Q: What does rev-vdW-DF2 give for Hf(CH3O)(MeCp)2(CH2) adsorbed on Si-terminated HfSi(210) (axes b < c < a)?
A: The smallest bond length between Hf of the adsorbate and Si of the surface is 2.84 Å, the shortest bond between an Hf atom of the adsorbate and an Hf atom of the surface is 3.54 Å, the smallest bond length between C of the adsorbate and Si of the surface is 1.92 Å, the smallest bond length between C of the adsorbate and Hf of the surface is 2.62 Å, the smallest bond length between H of the adsorbate and Hf of the surface is 2.31 Å and the smallest bond length between O of the adsorbate and Hf of the surface is 2.12 Å.